DFT results

| Compound | Symmetry | System | Theory | Remark | Result | experimental value |
|---|---|---|---|---|---|---|
| bromargyrite (silver monobromide) | - | - | GW (G₀W₀@PBE) | - | computed smallest direct gap 3.901 eV | AgBr (phase not stated): smallest direct gap 4.44 eV (4.2 K, exciton peak plus binding energy, optical absorption) |
| silver thioaluminate (AgAlS<sub>2</sub>) | Pm, #6 | - | DFT-PBE | doubtful: it includes the strain energy of another functional's geometry | formation energy -0.31 eV/atom | - |
| zinc tin trioxide (ZnSnO<sub>3</sub>) | R32, #155 | P = 2.5 GPa | LDA+U | - | volume 10.9 Å³/atom | - |
| ZrNb<sub>7</sub> | P2/m, #10 | -2.25% (100) biaxial strain | ADP (force field) | - | volume 17.8 Å³/atom | - |
| La<sub>7</sub>Pd<sub>3</sub> | P6<sub>3</sub>mc, #186 | - | DFT (LDA) | - | density of states within about 0.4 eV of the Fermi level 1.256 states/eV per atom | - |
| Li<sub>2</sub>TaNbO<sub>6</sub> | C2, #5 | +1% (100) biaxial strain | DFT-r2SCAN | - | hole mass (harmonic mean over directions) 1.502 m_e; energy relative to the unstrained cell 0.792 meV/atom; mean in-plane stress, positive in tension 1.364 GPa | - |
| CrMoN2 | P-3m1 | - | SevenNet-l3i5 (machine-learned potential) | - | volume 9.5 Å³/atom | - |
| TaNbN2 | Imm2 | +1.6% biaxial strain in the (001) plane | DFT-PBEsol | - | density of states within about 0.2 eV of the Fermi level 0.058 states/eV per atom; energy relative to the unstrained cell 12.52 meV/atom; mean in-plane stress, positive in tension 11.82 GPa | - |